Simulation summary

RPBE on rescaled r²SCAN geometries gives one oxygen atom introduced into the amorphous Ni₅₀Zr₅₀ structure (in one cell, at the highest saddle of the easiest endless path, with nearby atoms Ni 1.99, Zr 2.08, Zr 2.21, Zr 2.46, Zr 2.50 Å away, without zero-point energy) (remark: not checked against measurements; for H in metallic glasses such barriers are mostly above the measured ones; a learned potential made the glass) a permeation activation energy (per atom, referenced to gas-phase triplet O₂) of -2.83 eV.

r2SCAN gives one boron atom introduced into the amorphous Ti₃₅Al₁₅N₅₀ structure (zero-point energy omitted, average of the model structures) (remark: not checked against measurements; the glass itself settled at a saddle, which makes this unsure; a cell of the glass isn't fully settled; the settled glass's own saddles weren't calculated, which makes the barrier unsure; for H in metallic glasses such barriers are mostly above the measured ones; a learned potential made the glass) a permeation activation energy per atom, from α-rhombohedral B of 2.53 eV.

r2SCAN predicts that one bromine atom introduced into the amorphous WSi₂ structure (in one cell, at the highest saddle of the easiest endless path, with nearby atoms Si 2.40, W 2.48, Si 2.50, Si 2.57, Si 2.72 Å away, without zero-point energy) (remark: not checked against measurements; for H in metallic glasses such barriers are mostly above the measured ones; a learned potential made the glass) has an overall activation barrier per atom for permeation from Br₂ in the gas phase of 5.03 eV.

r2SCAN gives an extra H atom in amorphous Ru80P20 (in one cell, at the highest saddle of the easiest endless path, with nearby atoms Ru 1.69, Ru 1.71, Ru 1.75 Å away, without zero-point energy) (remark: this method missed its lab check on diffusion barriers; for H in metallic glasses such barriers are mostly above the measured ones; a learned potential made the glass) an overall activation barrier per atom for permeation from H₂ in the gas phase of 0.69 eV and a diffusion energy barrier of 0.63 eV.

RPBE on rescaled r²SCAN geometries predicts that an extra Cl atom in amorphous Ti42C17N41 (in one cell, at the highest saddle of the easiest endless path, with nearby atoms C 1.89, Ti 2.39, Ti 2.48, Ti 2.63, Ti 2.98, Ti 3.04 Å away, without zero-point energy) (remark: not checked against measurements; the glass itself settled at a saddle, which makes this unsure; for H in metallic glasses such barriers are mostly above the measured ones; a learned potential made the glass) has an overall activation barrier per atom for permeation from Cl₂ in the gas phase of 3.56 eV and a diffusion energy barrier of 4.44 eV.

RPBE on rescaled r²SCAN geometries predicts that an extra F atom in amorphous Ta50Si20N30 (in one cell, at the highest saddle of the easiest endless path, with nearby atoms Ta 2.02, Si 2.27, Ta 2.36, Ta 2.50 Å away, without zero-point energy) (remark: not checked against measurements; for H in metallic glasses such barriers are mostly above the measured ones; a learned potential made the glass) has an overall activation barrier per atom for permeation from F₂ in the gas phase of -0.37 eV.

r2SCAN gives one carbon atom introduced into the amorphous Ta₅₀Si₂₀N₃₀ structure (in one cell, at the highest saddle of the easiest endless path, with nearby atoms Si 1.89, Si 1.90, Ta 2.12, Ta 2.17, Ta 2.34 Å away, without zero-point energy) (remark: not checked against measurements; for H in metallic glasses such barriers are mostly above the measured ones; a learned potential made the glass) a Q_perm per atom, from diamond of 2.17 eV.

r2SCAN predicts that one boron atom introduced into the amorphous TaN structure (in one cell, at the highest saddle of the easiest endless path, with nearby atoms N 2.02, N 2.09, Ta 2.14, Ta 2.20, Ta 2.21, Ta 2.36, Ta 2.43 Å away, without zero-point energy) (remark: not checked against measurements; for H in metallic glasses such barriers are mostly above the measured ones; a learned potential made the glass) has a permeation activation energy per atom, from α-rhombohedral B of 2.41 eV.

RPBE on rescaled r²SCAN geometries predicts that one helium atom introduced into the amorphous Ta₄N₅ structure (in one cell, at the highest saddle of the easiest endless path, with nearby atoms Ta 1.88, N 2.10, Ta 2.11, Ta 2.28 Å away, without zero-point energy) (remark: not checked against measurements; for H in metallic glasses such barriers are mostly above the measured ones; a learned potential made the glass) has a solution energy plus diffusion barrier per atom, from He gas of 4.10 eV and a diffusion energy barrier of 3.32 eV.